Formula; Symmetry; Theory; abs. cross section per particle volume (small sphere in water, 400–700 nm) [μm²/μm³]; abs. cross section per particle volume (small sphere in water, 700–1350 nm) [μm²/μm³]
SrPd2; No. 194; DFT-r2SCAN; 17; 4.9
Cd2SnSiAs4; No. 121; r2SCAN+rVV10; 5.4; 2.6
Mg2Pd3In; P-3m1; DFT-r2SCAN; 37; 2.1
La2ZrPt3Si4; No. 115; DFT-r2SCAN; 16; 5.8
Mg2Ni3Sn; No. 166; DFT-r2SCAN; 21; 5.0
BaCa3Pd8; No. 156; DFT-r2SCAN; 17; 5.1
Sr2Ga2Si; No. 12; DFT-r2SCAN; 16; 7.0
CmCuZnP2; No. 156; DFT-r2SCAN; 9.5; 2.5
La2CuAl7; P4mm; DFT-r2SCAN; 11; 4.0
Y6In2CO; No. 225; DFT-r2SCAN; 15; 3.5
YAg2Zn; No. 63; DFT-r2SCAN; 37; 3.7
TiPtCuAu; No. 119; DFT-r2SCAN; 9.0; 3.9